DFT results

According to HSE06 on r2SCAN geometries, a Ga atom (bonded to 4 O; 2.88 Å from the defect) at interstitial H (charge -1; as a hydroxyl; nearest metals Ga at 2.4 Å, In at 2.5 Å, In at 2.6 Å, Ga at 2.9 Å and In at 3.1 Å) in a-InGaZnO (In:Ga:Zn = 3:1:1) (remark: such values missed their lab check; a learned potential made the glass; it may ionize in a larger cell; metals trap two of the electrons, and in HSE06 such forms are almost never as stable as charge +1; includes a lasting rearrangement of the glass) has a ⁷¹Ga quadrupole coupling constant (C_Q) of -19.5 MHz.